Computed values

Li2AuSn in F-43m, +2.4% (111) biaxial strain by PBEsol+D3(BJ) => electronic density of states near the Fermi level (within about 0.2 eV) 0.263 states/eV per atom, mean Fermi speed 10.14 10⁵ m/s
CsYSn2O6 in I-42m by GGA-PBEsol => formation energy -2.05 eV/atom
Y2Sc2GaN5 in R3m by SevenNet-l3i5 (machine-learned potential) => modulus of rigidity (Hill average) 90.27 GPa, VRH-averaged elastic modulus E 231.9 GPa, elastic stiffness c11 304.7 GPa, elastic stiffness c12 126.2 GPa, elastic stiffness c13 102.0 GPa, elastic stiffness c33 343.8 GPa
MnS2 in Fd-3m by GGA-PBEsol => net spin moment 0.94 μ_B/atom
HfZr2Se6, sheet by r²SCAN => theoretical minimum vertical band gap 1.548 eV
In3GaSe2S2 in R3m, +0.8% biaxial strain in the (0001) plane by rev-vdW-DF2 (remark: doubtful: the gap is so narrow that the bands may be inverted) => hole effective mass m_h* harmonically averaged over directions 0.240 mₑ
Sn2GeSiO6 in R3 by GGA-PBE (remark: doubtful: it includes the strain energy of another functional's geometry) => formation energy -1.71 eV/atom
Sr2ZrSnO6 in Amm2 by GGA-PBE => theoretical band gap E_g 2.79 eV
PdNiGe2 in P21/m, +1.5% (010) biaxial strain by PET-OMAD-S (machine-learned potential) => strain energy per atom 1.846 meV/atom, mean biaxial stress (tension positive) 1.342 GPa
Tl2LiInCl6 in P-3m1, at a pressure of 6 GPa by PBE0 => theoretical band gap E_g 4.90 eV
InH3 in R-3c, fixed IrH3 cell by GGA-PBE => average nearest-neighbor distance 1.792 Å, ⟨d⟩ from the In site to its 6 NNs 1.869 Å
SnSi3Ge4 in P-43m, -1% (001) biaxial strain by GGA-PBEsol (remark: without LO-TO splitting) => ω_max(Γ) 390 cm⁻¹
SiO2 in P6222, +2% biaxial strain in the (10-10) plane, other dimensions held by DFT-LDA => strain energy per atom 9.821 meV/atom, mean biaxial stress (tension positive) 5.685 GPa
GeBi2Te4, freestanding sheet, +1% in-plane uniaxial strain perpendicular to the shortest lattice vector, other dimensions fixed by revPBE (remark: doubtful) => electron affinity (EA) 4.33 eV
HfN in Fm-3m, on the lattice of TiN by GGA-PBEsol => elastic stiffness c44 150.9 GPa, isotropic Poisson ratio (VRH) 0.310, isotropic aggregate V_P 7.654 km s⁻¹, aggregate shear-wave velocity V_S 4.018 km s⁻¹, Debye characteristic temperature from elastic data 636.1 K; vs experimental value: unstrained HfN (B1, Fm-3m): Debye temperature = 421 K (calorimetric, computed per mole of metal atoms only, low-temperature specific heat); unstrained HfN (cubic, Fm-3m): Poisson's ratio = 0.25
Sn2SSe3 in P-3m1, fixed Mo2SSe3 cell by PBE+D3(BJ) => average nearest-neighbor distance 2.681 Å, ⟨d⟩ from the Sn site to its 6 NNs 2.797 Å